{"compound": "Nb0.5Ta0.5S2", "space_group": "P63/mmc, hexagonal", "system": "random solid solution", "method": "r2SCAN+rVV10", "average Nb–S nearest-neighbor distance [angstrom]": 2.48, "average Ta–S nearest-neighbor distance [angstrom]": 2.47}
{"compound": "Zn0.75Mg0.25GeO3", "space_group": "R-3, rhombohedral", "system": "random solid solution", "method": "r²SCAN", "average Zn–O nearest-neighbor distance [angstrom]": 2.14, "average Mg–O nearest-neighbor distance [angstrom]": 2.11}
{"compound": "Ag0.1Cu0.9GaO2", "space_group": "R-3m, rhombohedral", "system": "random solid solution", "method": "r²SCAN", "average Ag–O nearest-neighbor distance [angstrom]": 2.04, "average Cu–O nearest-neighbor distance [angstrom]": 1.86}
{"compound": "Ga1.75Sc0.25O3", "space_group": "C2/m, monoclinic", "system": "random solid solution", "method": "r²SCAN", "average Ga–O nearest-neighbor distance [angstrom]": 1.94, "average Sc–O nearest-neighbor distance [angstrom]": 2.05}
{"compound": "Nb0.25Y0.75B2", "space_group": "P6/mmm", "system": "random alloy", "method": "r²SCAN", "average Nb–B nearest-neighbor distance [angstrom]": 2.60, "average Y–B nearest-neighbor distance [angstrom]": 2.65}
{"compound": "Zn0.75Cd0.25Te", "space_group": "P63mc, hexagonal", "system": "random solid solution", "method": "r2SCAN+rVV10", "average Zn–Te nearest-neighbor distance [angstrom]": 2.64, "average Cd–Te nearest-neighbor distance [angstrom]": 2.80}
{"compound": "Ni0.25Fe0.75CO3", "space_group": "R-3c, rhombohedral", "system": "random solid solution", "method": "r2SCAN+U", "average Ni–O nearest-neighbor distance [angstrom]": 2.09, "average Fe–O nearest-neighbor distance [angstrom]": 2.14}
{"compound": "Al0.733V0.267Sb", "space_group": "F-43m, cubic", "system": "random solid solution", "method": "r2SCAN+rVV10", "average Al–Sb nearest-neighbor distance [angstrom]": 2.67, "average V–Sb nearest-neighbor distance [angstrom]": 2.68}
{"compound": "Cu1.083Ag1.917AsS4", "space_group": "Pmn21, orthorhombic", "system": "random solid solution", "method": "r²SCAN", "average Cu–S nearest-neighbor distance [angstrom]": 2.31, "average Ag–S nearest-neighbor distance [angstrom]": 2.54}
{"compound": "Sn0.762Cr0.238Se2", "space_group": "P-3m1", "system": "random alloy", "method": "r2SCAN+rVV10", "average Sn–Se nearest-neighbor distance [angstrom]": 2.71, "average Cr–Se nearest-neighbor distance [angstrom]": 2.55}
{"compound": "Sc2Ge0.7Si1.3O7", "space_group": "C2/m, monoclinic", "system": "random solid solution", "method": "r²SCAN", "average Ge–O nearest-neighbor distance [angstrom]": 1.74, "average Si–O nearest-neighbor distance [angstrom]": 1.63}
{"compound": "Al0.875Ti0.125N", "space_group": "P63mc, hexagonal", "system": "random solid solution", "method": "r²SCAN", "average Al–N nearest-neighbor distance [angstrom]": 1.89, "average Ti–N nearest-neighbor distance [angstrom]": 2.01}
{"compound": "Nb0.25Ta0.75Al3", "space_group": "I4/mmm", "system": "random alloy", "method": "r²SCAN", "average Nb–Al nearest-neighbor distance [angstrom]": 2.82, "average Ta–Al nearest-neighbor distance [angstrom]": 2.81}
{"compound": "Sn0.952W0.048S2", "space_group": "P-3m1, trigonal", "system": "random solid solution", "method": "r2SCAN+rVV10", "average Sn–S nearest-neighbor distance [angstrom]": 2.57, "average W–S nearest-neighbor distance [angstrom]": 2.45}
{"compound": "Bi2Te2.667Se0.333", "space_group": "R-3m, rhombohedral", "system": "random solid solution", "method": "r2SCAN+rVV10", "average Bi–Te nearest-neighbor distance [angstrom]": 3.15, "average Bi–Se nearest-neighbor distance [angstrom]": 3.03}
{"compound": "Mo0.75Nb0.25Se2", "space_group": "R3m, rhombohedral", "system": "random solid solution", "method": "r2SCAN+rVV10", "average Mo–Se nearest-neighbor distance [angstrom]": 2.53, "average Nb–Se nearest-neighbor distance [angstrom]": 2.58}
{"compound": "Ni0.25Zn0.75WO4", "space_group": "P2/c", "system": "random alloy", "method": "r2SCAN+U", "average Ni–O nearest-neighbor distance [angstrom]": 2.07, "average Zn–O nearest-neighbor distance [angstrom]": 2.10}
{"compound": "Fe0.5Cd0.5Pt", "space_group": "P4/mmm, tetragonal", "system": "random solid solution", "method": "r²SCAN", "average NN distance d(Fe–Fe) [angstrom]": 2.79, "average Fe–Cd nearest-neighbor distance [angstrom]": 2.93, "average Fe–Pt nearest-neighbor distance [angstrom]": 2.74, "average NN distance d(Cd–Cd) [angstrom]": 2.90, "average Cd–Pt nearest-neighbor distance [angstrom]": 2.81}
{"compound": "CdSiAsP", "space_group": "I-42d", "system": "random alloy", "method": "r²SCAN", "average Cd–As nearest-neighbor distance [angstrom]": 2.64, "average Cd–P nearest-neighbor distance [angstrom]": 2.58, "average Si–As nearest-neighbor distance [angstrom]": 2.35, "average Si–P nearest-neighbor distance [angstrom]": 2.27}
{"compound": "Cu2Cd0.6Zn0.4GeTe4", "space_group": "I-42m, tetragonal", "system": "random solid solution", "method": "r2SCAN+rVV10", "average Cd–Te nearest-neighbor distance [angstrom]": 2.82, "average Zn–Te nearest-neighbor distance [angstrom]": 2.66}
{"compound": "Hf0.1Zr0.9S3", "space_group": "P21/m", "system": "random alloy", "method": "r2SCAN+rVV10", "average Hf–S nearest-neighbor distance [angstrom]": 2.62, "average Zr–S nearest-neighbor distance [angstrom]": 2.64}
{"compound": "YTi0.125Al0.875O3", "space_group": "Pnma", "system": "random alloy", "method": "r2SCAN+U", "average Ti–O nearest-neighbor distance [angstrom]": 2.01, "average Al–O nearest-neighbor distance [angstrom]": 1.92}
{"compound": "ZnV1.5Al0.5O4", "space_group": "I41/a", "system": "random alloy", "method": "r2SCAN+U", "average V–O nearest-neighbor distance [angstrom]": 2.02, "average Al–O nearest-neighbor distance [angstrom]": 1.92}
{"compound": "Cu0.492Au0.508", "space_group": "Fm-3m, cubic", "system": "random solid solution", "method": "r²SCAN", "average NN distance d(Cu–Cu) [angstrom]": 2.71, "average Cu–Au nearest-neighbor distance [angstrom]": 2.74, "average NN distance d(Au–Au) [angstrom]": 2.84}
{"compound": "Ta0.75Cr0.25", "space_group": "Im-3m, cubic", "system": "random solid solution", "method": "r²SCAN", "average NN distance d(Ta–Ta) [angstrom]": 2.83, "average Ta–Cr nearest-neighbor distance [angstrom]": 2.76, "average NN distance d(Cr–Cr) [angstrom]": 2.71}
{"compound": "Sr0.5Ba0.5Cu2Ga", "space_group": "R-3m, rhombohedral", "system": "random solid solution", "method": "r²SCAN", "average Sr–Cu nearest-neighbor distance [angstrom]": 3.34, "average Sr–Ga nearest-neighbor distance [angstrom]": 3.67, "average Ba–Cu nearest-neighbor distance [angstrom]": 3.39, "average Ba–Ga nearest-neighbor distance [angstrom]": 3.72}
{"compound": "La0.25Sr0.75Rh2Ge2", "space_group": "I4/mmm, tetragonal", "system": "random solid solution", "method": "r²SCAN", "average La–Rh nearest-neighbor distance [angstrom]": 3.41, "average La–Ge nearest-neighbor distance [angstrom]": 3.27, "average Sr–Rh nearest-neighbor distance [angstrom]": 3.42, "average Sr–Ge nearest-neighbor distance [angstrom]": 3.29}
{"compound": "Ni3Si0.25Fe0.75", "space_group": "Pm-3m, cubic", "system": "random solid solution", "method": "r²SCAN", "average Ni–Si nearest-neighbor distance [angstrom]": 2.47, "average Ni–Fe nearest-neighbor distance [angstrom]": 2.48}
{"compound": "MoS1.5Te0.5", "space_group": "P63/mmc, hexagonal", "system": "random solid solution", "method": "r2SCAN+rVV10", "average Mo–S nearest-neighbor distance [angstrom]": 2.41, "average Mo–Te nearest-neighbor distance [angstrom]": 2.71}
{"compound": "W0.75V0.25S2", "space_group": "R3m", "system": "random alloy", "method": "r2SCAN+rVV10", "average W–S nearest-neighbor distance [angstrom]": 2.40, "average V–S nearest-neighbor distance [angstrom]": 2.36}
{"compound": "Cu2Zn0.25Mg0.75SiS4", "space_group": "Pmn21, orthorhombic", "system": "random solid solution", "method": "r²SCAN", "average Zn–S nearest-neighbor distance [angstrom]": 2.36, "average Mg–S nearest-neighbor distance [angstrom]": 2.46}
{"compound": "In0.75Ga1.25O3", "space_group": "R-3c, rhombohedral", "system": "random solid solution", "method": "r²SCAN", "average In–O nearest-neighbor distance [angstrom]": 2.16, "average Ga–O nearest-neighbor distance [angstrom]": 2.03}